Calculated properties

Q: What does MN12-SX give for Cs3Au2I (space group Immm) (-2% uniaxial strain along [001])?
A: The calculated band gap is 2.80 eV.

Task: estimate the r²SCAN result for CaGeTeSe (space group P2/m).
Answer: mean electronic relative permittivity 10.83 and long-wavelength refractive index (mean over directions) 3.291

Task: estimate the HSE12s result for AgZnAlSe3 (space group P1).
Answer: calculated band gap 1.78 eV

Task: estimate the r²SCAN result for Ru$_{2}$PtGa$_{4}$ (space group No. 139).
Answer: density of states within about 0.2 eV of the Fermi level 0.403 states/eV per atom

Task: estimate the MACE-MPA-0 (machine-learned potential) result for Pd$_{3}$CuZn$_{2}$ (space group No. 123) (remark: without LO-TO splitting).
Answer: highest zone-center phonon frequency 187 cm-1

Task: estimate the SevenNet-l3i5 (machine-learned potential) result for ScGa$_{3}$O$_{6}$ (space group No. 187).
Answer: elastic constant C44 67.86 GPa, Poisson's ratio (Hill average) 0.383, longitudinal speed of sound in a polycrystal 6.689 km/s, transverse speed of sound in a polycrystal 2.910 km/s and elastic Debye temperature 436.1 K

Task: estimate the OFR2 result for Ca$_{2}$Au$_{3}$Ga (space group No. 25) (remark: doubtful).
Answer: density of states within about 0.2 eV of the Fermi level 0.471 states/eV per atom

Task: estimate the OFR2 result for ScTiRh (space group P-62m).
Answer: formation energy -0.61 eV/atom